1. BaMgB₂O₅ (C2), biaxial ε∥ = +0.5%, (100) plane: HSE12s V/N 13.2 Å3/atom
2. RuSe<sub>2</sub> (P4<sub>2</sub>/mnm): HSE12s DOS within ~0.2 eV of E<sub>F</sub> 0.399 states/eV per atom
3. BiSbSeTe<sub>2</sub> (P2/m), -0.75% [010] uniaxial strain: r²SCAN+rVV10 strain energy 0.345 meV per atom, σ (uniaxial, tension positive) -0.466 GPa
4. Cd4SSe3 (R3m): r²SCAN (remark: without LO-TO splitting) ω<sub>max</sub>(Γ) 274 1/cm
5. Rb2HgGeSe4 (I-42m), -1.5% biaxial strain in the (100) plane, other dimensions held: HSE06 computed bandgap energy 2.46 eV
6. TiW<sub>2</sub>SiC<sub>4</sub> (P3m1), -1% biaxial strain parallel to (0001): r²SCAN (remark: without LO-TO splitting) ω<sub>max</sub>(Γ) 757 1/cm
7. PdCs<sub>2</sub>H<sub>4</sub> (P4<sub>2</sub>/mnm), +1.2% [001] uniaxial strain: GGA-PBEsol V/N 23.5 Å3/atom
8. AlInCdSe<sub>3</sub>Te (P1): GGA-PBEsol computed E<sub>g</sub>^dir 1.141 eV